At the r²SCAN level, the (112̄0) facet of BiCaI₆K in P312 (7.9 Å thick film) shows a surface energy per unit area of 0.17 J/m2.
At the r2SCAN+rVV10 level, the (100) facet of Al₄CuNiRu₂ in I4mm (4.0 Å thick film) (remark: doubtful: it includes the strain energy of another functional's geometry) shows a surface energy per unit area of 2.35 J/m2.
According to PBEsol, the (112̄0) facet of GeNbPt in P6̄m2 (8.6 Å thick film) has a surface energy per unit area of 1.71 J/m2.
According to r2SCAN+D3(BJ), the (101̄0) facet of In₂PSb in P3̄m1 (3.4 Å thick film) has a surface energy per unit area of 0.62 J/m2.
According to HSE06, the (112̄0) facet of MgPd₄Sn₂Sr in R3̄m (9.0 Å thick film) (remark: doubtful: it includes the strain energy of another functional's geometry) has a surface energy per unit area of 0.91 J/m2.
At the HSE06 level, the (110) facet of NbTaW₂ in P4/mmm (4.5 Å thick film) (remark: doubtful: it includes the strain energy of another functional's geometry) shows a surface energy per unit area of 3.18 J/m2.
According to HSEsol+SOC, the (100) surface of CuSn4 in P4/nbm (12.6 Å film) (remark: doubtful: it includes the strain energy of another functional's geometry) has a surface energy per unit area of 0.67 J/m2.
According to HISS, the (101) facet of CuGa₂Te₄ in I4̄2m (15.5 Å thick film) (remark: doubtful: it includes the strain energy of another functional's geometry) has a surface energy per unit area of 0.45 J/m2.
At the PBEsol level, the (010) surface of Sr2CdSb2 in Cmc21 (8.8 Å film) shows a surface energy per unit area of 0.59 J/m2.
At the LDA level, the (100) facet of AlCsSe₂ in C2/c (10.6 Å thick film) (remark: doubtful: it includes the strain energy of another functional's geometry) shows a surface energy per unit area of 0.22 J/m2.
According to HISS, the (10-10) surface of Mn5Rh in P-62m (11.3 Å film) (remark: doubtful: it includes the strain energy of another functional's geometry) has a surface energy per unit area of 2.28 J/m2.
According to PET-OMat-S (machine-learned potential), the (010) facet of MoTaW₂ in Immm (4.5 Å thick film) has a surface energy per unit area of 2.85 J/m2.
At the PET-OMat-S (machine-learned potential) level, the (100) facet of AlInS₂ in C2 (10.0 Å thick film) shows a surface energy per unit area of 0.09 J/m2.
At the PBEsol level, the (112̄0) facet of chromium gallium carbide in R3̄m (4.3 Å thick film) shows a surface energy per unit area of 2.66 J/m2.
According to HSE06, the (112̄0) facet of CaHPZn in P6₃mc (7.9 Å thick film) has a surface energy per unit area of 0.74 J/m2.
According to WC, the (010) facet of Ag₂CdS₃SeSi in Cm (11.7 Å thick film) (remark: doubtful: it includes the strain energy of another functional's geometry) has a surface energy per unit area of 0.46 J/m2.
According to r2SCAN+SOC, the (001) facet of Au₂Y in I4/mmm (8.9 Å thick film) (remark: doubtful: it includes the strain energy of another functional's geometry) has a surface energy per unit area of 1.39 J/m2.
At the vdW-DF-cx level, the (100) facet of NiPd₃ in I4/mmm (7.6 Å thick film) (remark: doubtful: it includes the strain energy of another functional's geometry) shows a surface energy per unit area of 2.21 J/m2.
At the MACE-MPA-0+D3(BJ) (machine-learned potential) level, the (010) facet of CdSe₃Zn₂ in Cc (18.4 Å thick film) shows a surface energy per unit area of 0.51 J/m2.
According to r2SCAN+rVV10, the (001) surface of TaCo2B4 in Immm (12.4 Å film) has a surface energy per unit area of 3.14 J/m2.
According to optB88-vdW, the (110) surface of AgIn4 in I4/m (19.5 Å film) (remark: doubtful: it includes the strain energy of another functional's geometry) has a surface energy per unit area of 0.42 J/m2.
At the r²SCAN level, the (101̄0) facet of Cl₆LiRb₂Ti in P3̄m1 (6.0 Å thick film) shows a surface energy per unit area of 0.13 J/m2.
At the SG4 level, the (101̄0) facet of Pt₅W in R32 (8.3 Å thick film) (remark: doubtful: it includes the strain energy of another functional's geometry) shows a surface energy per unit area of 2.56 J/m2.
At the r²SCAN level, the (100) surface of Au4InSi in P-1 (8.9 Å film) (remark: doubtful: it includes the strain energy of another functional's geometry) shows a surface energy per unit area of 0.70 J/m2.
Experimentally, Au (Fm-3m) has a mean surface energy of 1.41 J/m² (near melting point). At the SevenNet-0 (machine-learned potential) level, the (112̄0) facet of 2H-gold (4.3 Å thick film) shows a surface energy per unit area of 0.91 J/m2.
At the r²SCAN level, the (10-10) surface of Hf3Ti2In3 in P63/mcm (14.2 Å film) shows a surface energy per unit area of 1.69 J/m2.
At the LDA level, the (010) facet of potassium cyanide in Cc (4.4 Å thick film) (remark: doubtful: it includes the strain energy of another functional's geometry) shows a surface energy per unit area of 0.25 J/m2.
At the LDA level, the (100) facet of hafnium oxide in C2/m (5.2 Å thick film) (remark: doubtful: it includes the strain energy of another functional's geometry) shows a surface energy per unit area of 1.27 J/m2.
At the PET-OMAD-S (machine-learned potential) level, the (101̄0) facet of C14 LuMg₂ (15.4 Å thick film) shows a surface energy per unit area of 0.96 J/m2.
According to vdW-DF3-opt2, the (001) facet of Au₂Cu₂PdZn₂ in C2/m (18.8 Å thick film) (remark: doubtful: it includes the strain energy of another functional's geometry) has a surface energy per unit area of 1.49 J/m2.
At the HSE06 level, the (112̄0) facet of AlBInP₃ in P3m1 (5.6 Å thick film) shows a surface energy per unit area of 0.40 J/m2.
At the PBEsol level, the (112̄0) facet of Mn₃N in P6̄m2 (5.1 Å thick film) (remark: doubtful) shows a surface energy per unit area of 3.60 J/m2.